DFT results

Nb$_{3}$Te(110) [Pm-3n]/Ta$_{2}$O$_{5}$(100) [C2/c]; r²SCAN+rVV10; shortest distance across 2.12 Å; interface dipole -0.907 eV
Pt(110) [Fm-3m]/CdO(100) [Fm-3m], coincidence cell 2; r²SCAN+rVV10; shortest distance across 2.19 Å; interface dipole 1.26 eV